Calculated properties

orthorhombic Nb₂Pd₂Pt (Immm, No. 71) was studied in DFT-r2SCAN, where its optical absorption per unit volume of a small spherical particle in water between 400 and 700 nm equals 11 μm²/μm³ and its optical absorption per unit volume of a small spherical particle in water between 700 and 1350 nm equals 4.3 μm²/μm³.

Within r²SCAN+rVV10, monoclinic RbK₂PaS₄ (P2/m, No. 10) is found to have a mean energy of the filled protactinium 5f states measured from the valence band edge of -1.01 eV, a number of electrons in occupied 3p states per S atom of 4.8 and a mean energy of the filled sulfur 3p states measured from the valence band edge of -1.42 eV.

Within DFT-r2SCAN, orthorhombic La₂GaSn (Amm2, No. 38) is found to have an average interband ε₂ between 800 and 2500 nm of 16.

Within DFT-r2SCAN, tetragonal CrIrPt₂ (P4/mmm, No. 123) is found to have a mean atoms-in-molecules (AIM) basin volume for Cr of 9.2 Å³, a mean atoms-in-molecules (AIM) basin volume for Ir of 16.1 Å³ and a mean atoms-in-molecules (AIM) basin volume for Pt of 16.2 Å³.

Within r²SCAN+rVV10, orthorhombic K₂ZrGeS₅ (Cmc2₁, No. 36) is found to have a mean atomic volume of 25.4 Å³ per atom.

Within DFT-r2SCAN, orthorhombic MgPt₂AuO₆ (Cmmm, No. 65) is found to have a worst-axis resistivity scaling figure of merit ρ0 × λ of 107 ×10⁻¹⁶ Ω m².

Within r²SCAN+rVV10, monoclinic C₅H₃AgBrNO₃S (C2/c, No. 15) is found to have a mean net atomic charge of Br from Bader analysis of -0.03 e.

Ca2ZnIn2 (C2/m) was studied in DFT-r2SCAN, where its calculated band gap equals 0.00 eV.

Sr2ScNbO6 (P21/c) was studied in DFT-r2SCAN, where its shear modulus G equals 88.9 GPa, its Young's modulus equals 226 GPa, its Poisson's ratio σ equals 0.27, its theoretical density equals 5.19 g/cc, its incompressibility K equals 162 GPa and its universal elastic anisotropy index equals 0.03.

tetragonal Ti₃AuIn₂ (P4/mmm, No. 123) was studied in DFT-r2SCAN, where its mean net atomic charge of Ti from Bader analysis equals 1.07 e, its mean net atomic charge of Au from Bader analysis equals -1.44 e and its mean net atomic charge of In from Bader analysis equals -0.89 e.

Ga2TeSeS (Cc) was studied in r²SCAN+rVV10, where its splitting of the top two valence bands equals 0.39 eV.

Within DFT-r2SCAN, cubic SrCaAgZn (F4̄3m, No. 216) is found to have an ε2^inter(0.5 eV) of 57, an ε2^inter(0.75 eV) of 13, an ε2^inter(1 eV) of 6.0, an ε2^inter(1.25 eV) of 4.2, an ε2^inter(1.5 eV) of 3.6 and an ε2^inter(2 eV) of 4.0.

Within r²SCAN+rVV10, monoclinic Ni₂CoS₆ (C2/m, No. 12) is found to have a lightness in the CIE L*a*b* color space of 74, an a* coordinate in CIELAB color space of 2, a colour coordinate b* of 0.00 and a chroma in the CIE L*a*b* colour space of 2.

V4Cr3 (R-3m) was studied in DFT-r2SCAN, where its free-carrier plasma frequency equals 4.56 eV, its root mean square (RMS) electron velocity on the Fermi surface equals 3.35 ×10⁵ m/s, its product of electrical resistivity ρ and carrier mean free path λ equals 8.87 ×10⁻¹⁶ Ω m², its ħω_p,min equals 4.33 eV, its plasma frequency along the direction where it is highest equals 4.98 eV and its product of resistivity and electron mean free path along the most favourable axis equals 7.71 ×10⁻¹⁶ Ω m².

Within r²SCAN shifted to the HSE06 gap, tetragonal Li₅CoN₂Br (P4/mmm, No. 123) is found to have a refractive index for 589 nm light polarised normal to the c axis of 2.03 and a refractive index nc at 589 nm of 2.29.

monoclinic Zr₃CoNi (C2/m, No. 12) was studied in DFT-r2SCAN, where its shortest Ni–Ni bond length equals 2.30 Å and its Zr–Co nearest-neighbor distance equals 2.48 Å.